Calculated properties

Co2GeSi (P21, No. 4), neutral Ge vacancy (next to 7 Co, 3 Ge and 3 Si), 32-atom supercell, referenced to the pure elements by PET-OMat-S (machine-learned potential) => formation energy 1.24 eV
BiSb5Se3Te6 (P1, No. 1), neutral Se on the Sb site (site 1 of 5), 30-atom host supercell by PBE+D4 => calculated gap between filled and empty levels 0.000 eV